r2SCAN run on LaRu2Si2 (lanthanum ruthenium silicide) (I4/mmm), (103) face, Ru termination above Si finished: outer atoms move out from slab middle (Ru) = -0.18 Å
r2SCAN run on Y5Pt3 (P63/mcm), (0001) surface, ending in half a plane of Y over Y3Pt3 finished: outer atoms move out from slab middle (Y) = 0.14 Å
r2SCAN run on Na2Nb2(P2O7)3 (0001) surface (P63/m), half a layer of Na termination above Nb finished: outer atoms move out from slab middle (Na) = -0.24 Å
r2SCAN+rVV10 run on C10H10Cl4MnN2 (C2/c), (22-1) surface, ending in H (out of HCl) over half a plane of H, Cl (out of HCl) and CH finished: outer atoms move out from slab middle (H) = 0.15 Å
r2SCAN+rVV10 run on VTe (P4/nmm), (001) surface, ending in Te over 2 V finished: outer atoms move out from slab middle (Te) = 0.00 Å
r2SCAN run on Zr3Si (zirconium silicide) (P42/n), (001) face, Zr termination above Zr and ZrSi finished: outer atoms move out from slab middle (Zr) = -0.10 Å
r2SCAN+U run on SrV3O7 (strontium vanadium oxide) (Pnma), (110) face, O termination above V finished: outer atoms move out from slab middle (O) = -0.07 Å
r2SCAN run on ScCu2Al intermetallic (Fm-3m), (110) face, ScCu2Al termination above ScCu2Al finished: outer atoms move out from slab middle (Sc) = 0.17 Å, outer atoms move out from slab middle (Cu) = -0.11 Å, outer atoms move out from slab middle (Al) = -0.12 Å